Computed values

Within r2SCAN meta-GGA, GaSi3P [Pmn21] is found to have an effective hole mass mh* along the direction of largest mass of 0.81 m₀, an energy separation to the next band at the valence band maximum of 0.03 eV, a smallest vertical gap to the next band up among states near the conduction band edge of 0.01 eV, a minimum splitting between the top two valence bands near the VBM of 0.00 eV, an abs(Ec↑ − Ec↓) of 0.00 eV and a depth of the highest opposite-spin valence state below the valence band maximum of 0.00 eV.

Within r2SCAN meta-GGA, lithium niobite (NbLiO2) is found to have an effective hole mass mh* along the direction of largest mass of 2.00 m₀, an energy separation to the next band at the valence band maximum of 0.44 eV, a smallest vertical gap to the next band up among states near the conduction band edge of 0.00 eV, a minimum splitting between the top two valence bands near the VBM of 0.18 eV, an abs(Ec↑ − Ec↓) of 0.00 eV and a depth of the highest opposite-spin valence state below the valence band maximum of 0.00 eV.

thenardite-type Cd2SiO4 was studied in r2SCAN meta-GGA, where its effective hole mass mh* along the direction of largest mass equals 4.18 m₀, its energy separation to the next band at the valence band maximum equals 0.12 eV, its smallest vertical gap to the next band up among states near the conduction band edge equals 3.57 eV, its minimum splitting between the top two valence bands near the VBM equals 0.00 eV, its abs(Ec↑ − Ec↓) equals 0.00 eV and its depth of the highest opposite-spin valence state below the valence band maximum equals 0.00 eV.

1T-ZrS2 was studied in r2SCAN+rVV10, where its effective hole mass mh* along the direction of largest mass equals 2.72 m₀, its energy separation to the next band at the valence band maximum equals 0.42 eV, its smallest vertical gap to the next band up among states near the conduction band edge equals 2.15 eV, its minimum splitting between the top two valence bands near the VBM equals 0.12 eV, its abs(Ec↑ − Ec↓) equals 0.00 eV and its depth of the highest opposite-spin valence state below the valence band maximum equals 0.00 eV.